Formula & Space group & Method & Remark & Directional harmonic mean hole mass ⟨1/m$_{h}$*⟩⁻¹ [m₀] \\
\hline
AlIn$_{3}$N$_{4}$ & R$\bar{3}$m, #166 & PBEsol & doubtful & 0.623 \\